DFT results

Calculations on Y2AuIn in Fm-3m with r2SCAN+rVV10 yield a B0 of 79 GPa.

Calculations on KNaTe in Pnma with DFT-r2SCAN yield a B0 of 19 GPa.